Computed values

Formula; Case; Method; Remark; Result
α-cristobalite SiO2(101) surface with 4.9 single silanol groups per nm²; "Ga atom (in C2H6GaN; bonded to N, and to 2 O of the surface) of the adsorbed product of the step O-Ga(NMe2)2* + H → O-Ga(NMe2)* + HNMe2 (earlier: Ga(NMe2)3 monomer binds at O-H and loses NMe2 as HNMe2), coverage 0.61 per nm²"; r2SCAN on r2SCAN+rVV10 geometries; the product may have lower forms; "initial-state Bader charge of Ga (no core hole) 1.18 e; q_Bader(Ga) with the core hole (hole charge included) 1.53 e; ground-state μ_spin(Ga) 0.32 μ_B; local spin magnetic moment on Ga in the core-hole state 0.18 μ_B; increase in the adsorbate's Bader electron population with the core hole (an overestimate of the charge transfer) 0.28"
monoclinic gallia; calcium–vacancy complex (Ca(Ga)–V(O)), charge -1, on the O site with 3 Ga at 1.84 to 1.94 Å and the Ga site with 6 O at 1.94 to 2.07 Å; DFT (r2SCAN); the vacancy's electrons may be shared out unevenly; "average net Bader charge of 2 gallium atoms at a distance of 3.2 Å from the defect centre 1.99 e; average net Bader charge of 2 oxygen atoms at a distance of 3.6 Å from the defect centre -1.30 e; average net Bader charge of 2 oxygen atoms at a distance of 3.7 Å from the defect centre -1.31 e"
wurtzite gallium mononitride; mercury dopant on a gallium site, charge -1, atom: Ga with 4 N at 1.89 to 1.96 Å, 3.2 Å from the defect; DFT (r2SCAN); -; "ground-state partial charge on gallium from Bader analysis 1.62 e; change in Ga Bader charge relative to the perfect crystal 0.01 e"
bare cubic TaN(100), distorted; Ga atom (bonded to 3 C, and to N of the surface) of intact adsorbed GaEt3, coverage 0.65 per nm²; r2SCAN on r2SCAN+rVV10 geometries; "the thin slab distorts; the surface is metastable, as it has a lower form"; "initial-state Bader charge of Ga (no core hole) 1.29 e; q_Bader(Ga) with the core hole (hole charge included) 1.52 e; increase in the adsorbate's Bader electron population with the core hole (an overestimate of the charge transfer) 0.46"